Formula & Symmetry & Case & Method & Remark & Result \\
\hline
LaCu & Pnma & (001) surface & DFT-r2SCAN & - & work function Φ 2.8 eV \\
DyPtGe$_{2}$ & No. 71 & (105) surface plane & RPBE & - & hydrogen adsorption energy calculated with the RPBE functional 0.01 eV; E$_{ads}$ of CH$_{3}$ (RPBE) 0.76 eV; DFT-RPBE adsorption energy of atomic hydrogen minus that of CH$_{3}$ -0.74 eV \\
CaThIr & No. 62 & (101) surface plane & r2SCAN+rVV10 & - & work function Φ 3.0 eV \\
Ca2PN3 & Cmce & - & DFT-r2SCAN & - & cell volume per atom 13 Å³/atom \\
trirutile lithium hexafluorogermanate & - & - & DFT-r2SCAN & - & calculated density 3.66 g/cm3; energy above the lowest-energy combination of other phases -72 meV atom⁻¹; atomization energy per atom 4.34 eV atom⁻¹ \\
BaSbO$_{3}$ & No. 225 & - & DFT-r2SCAN & - & cell volume per atom 15 Å³/atom \\
Heusler Au2ZrIn & Fm-3m & (111) surface & r2SCAN+rVV10 & - & surface energy σ 1.3 J/m^2 \\
BaAgP$_{7}$ & No. 11 & - & r2SCAN+rVV10 & - & calculated density 3.42 g/cm3; energy above the lowest-energy combination of other phases 68 meV atom⁻¹; atomization energy per atom 3.70 eV atom⁻¹ \\
K2PtAs2 & Cmcm & - & DFT-r2SCAN & - & cell volume per atom 28 Å³/atom \\
K2MgO2 & Ibam & - & DFT-r2SCAN & - & cell volume per atom 17 Å³/atom \\
InZrF7 & P21 & - & r2SCAN+rVV10 & - & calculated density 4.56 g/cm3; energy above the lowest-energy combination of other phases 60 meV atom⁻¹; atomization energy per atom 5.12 eV atom⁻¹ \\
PbSnO$_{4}$ & No. 13 & - & DFT-HSE06 & - & theoretical band-gap energy 1.5 eV \\
thoreaulite (SnTa$_{2}$O$_{6}$) & - & - & DFT-HSE06 & - & theoretical band-gap energy 3.1 eV \\
ThRuGa$_{2}$ & No. 63 & - & DFT-r2SCAN & - & formation energy from the elements -0.6 eV atom⁻¹ \\
Pt$_{6}$P & No. 123 & - & DFT-r2SCAN & - & magnetic moment per atom 0.0 μB/atom \\
behoite (beryllium dihydroxide) & - & - & DFT-HSE06 & - & theoretical E$_{g}$^dir 7.28 eV \\
2H-molybdenum(IV) sulfide & No. 194 & - & DD-r2SCANH with spin-orbit coupling & - & DD-r2SCANH minimum direct gap minus fundamental gap 0.63 eV \\
Na2Zr6N7 & P-3m1 & - & r2SCAN+rVV10 & - & formation energy from the elements -1.7 eV atom⁻¹ \\
CdBrCl & No. 156 & - & r2SCAN+rVV10 & - & magnetic moment per atom 0.0 μB/atom \\
ZnWO$_{4}$ (zinc tungsten oxide) & No. 13 & - & DFT-HSE06 & - & theoretical E$_{g}$^dir 4.44 eV \\
Cd MOF-74 with Ni on 2 of six sites and H on its rings & - & - & our DFT code (rVV10) & - & binding energy E$_{b}$ of adsorbed PH$_{3}$ 76.8 kJ mol⁻¹; binding energy E$_{b}$ of adsorbed CO$_{2}$ 43.6 kJ mol⁻¹; diameter of the largest sphere that fits in the pores 11.0 Å; maximum free sphere diameter D$_{f}$ 9.9 Å \\
Pt overlayer on Pd/Ir(111) held at 150 °C & - & - & VASP (RPBE) & - & minimum site-exchange energy with the second layer 0.02 eV; desorption temp. 346 K; CO* coverage 0.25 ML \\
LuZrF$_{7}$ & No. 113 & - & DFT-r2SCAN & - & cell volume per atom 15 Å³/atom \\
BaCaPd & P4/nmm & (100) surface & DFT-r2SCAN & - & surface energy σ 0.4 J/m^2 \\
LiBiF$_{6}$ (lithium hexafluorobismuthate) & No. 148 & - & r2SCAN+rVV10 & - & CBM effective mass 1.29 m_0 \\
tetragonal Co$_{2}$TbP$_{2}$ & I4/mmm & - & DFT-r2SCAN & - & cell volume per atom 14 Å³/atom \\
Lu$_{2}$CBr$_{2}$ & No. 166 & - & r2SCAN+rVV10 & - & formation energy from the elements -1.6 eV atom⁻¹ \\
NbN on nitride planes Al·Al·Al·Al·Al·Al·Al·Al·Al·In·Al·Al on GaN at −2% strain, In in channel plane 3 & - & - & our DFT code (PBE) & planes in order from the GaN & sheet carrier density n$_{s}$ 13.2 10¹²/cm²; minimum nitride-plane buckling Δz$_{min}$ 0.60 Å; 2DEG depth z$_{2DEG}$ 6.00 Å; subband splitting ΔE 1.11 eV \\
MoNi$_{4}$ & No. 87 & (121) surface plane, nonmagnetic calculation & r2SCAN+rVV10 & - & work function Φ 5.1 eV \\
RePt$_{2}$ & No. 139 & - & DFT-PBE & - & calculated density 20.87 g/cm3; energy above the lowest-energy combination of other phases -29 meV atom⁻¹; atomization energy per atom 6.44 eV atom⁻¹; density of states at the Fermi energy 0.89 per eV per atom \\
DyIrSi3 & I4mm & - & DFT-r2SCAN & 4f moments left out & magnetic moment per atom 0.0 μB/atom \\
TlBrCl & I41 & - & r2SCAN+rVV10 & - & cell volume per atom 33 Å³/atom \\